Simulation summary

Crystal & Symmetry & Method & Formation energy [eV per atom] \\
\hline
ordered Sn$_{0.75}$Si$_{0.75}$Ge$_{0.5}$C & Pmm2 & DFT-r2SCAN & 0.29 \\